Within r2SCAN meta-GGA, ScCoZn in Imma (+2% biaxial strain in the (100) plane) is found to have a lattice parameter a of 4.916 Å, a unit cell dimension b of 5.271 Å, a cell parameter along the c axis of 6.905 Å, a D_calc of 6.284 g/cm³, an average nearest-neighbor distance ⟨d_NN⟩ of 2.602 Å and a shortest Co nearest-neighbour distance of 2.495 Å. Within HSE06 hybrid DFT, Sr₂ZnAsPO₈ in R3m is found to have a calculated E_gap of 4.07 eV. Y₆IrS₁₂ in R3̄ was studied in MACE-MPA-0 (machine-learned potential) (remark: without LO-TO splitting), where its highest optical phonon frequency at Γ equals 307 cm^-1. Within TPSS, bcc Fe in Im-3m (-2.4% uniaxial strain along [111], other dimensions held) is found to have a net spin moment of 2.19 Bohr magnetons per atom. In experiments on unstrained Fe (Im-3m), the saturation moment per atom is 2.221 μB. Co3GaAl2In in C2/m (-4.5% biaxial strain in the (001) plane) was studied in PET-OMat-S (machine-learned potential), where its V/N equals 13.4 Å^3/atom. Within r2SCAN meta-GGA, Fe6Cu3PdRu2 in P4/mmm is found to have a net spin moment of 1.39 Bohr magnetons per atom. Within r2SCAN meta-GGA, MgV₂O₄ in I4₁/amd (P = 2.5 GPa) is found to have a lattice parameter a of 5.833 Å, a cell parameter along the c axis of 8.544 Å, a D_calc of 4.345 g/cm³, an average nearest-neighbor distance ⟨d_NN⟩ of 1.956 Å, a shortest O nearest-neighbour distance of 1.939 Å and a d_max from O to its first coordination shell of 2.043 Å. Measurements on MgV2O4 (magnesiocoulsonite, Fd-3m) at ambient pressure find a density of 4.31 g/cm³. Within r2SCAN meta-GGA, Y2BiTe in P4/mmm is found to have a calculated E_gap of 0.00 eV. Co₄Pd₅PtNi₂ in P1 (ordered P1 structure with 25% unlike-atom pairs) was studied in WC, where its DOS within ~0.4 eV of E_F equals 1.207 states/eV per atom, its spin polarisation of the electronic states near the Fermi level equals -65.61 % and its highest spin magnetic moment among all atomic sites equals 1.936 μB. Within GFN1-xTB (tight binding), Ga₂Al₂NAs₃ in P4̄m2 (biaxially strained by +2.25% in the (001) plane, cell otherwise fixed) is found to have an energy difference ΔE with respect to the unstrained lattice of 9.003 meV/atom and a direction-averaged in-plane stress σ_ip (positive for tension) of 3.127 GPa. Zr2InSe4 in P2/m was studied in MACE-MPA-0 (machine-learned potential) (remark: without LO-TO splitting), where its highest optical phonon frequency at Γ equals 219 cm^-1. Within PET-OMAD-S (machine-learned potential), Mo₅Al₂C₂N in R3̄m (P = 10 GPa) is found to have a V/N of 11.8 Å^3/atom.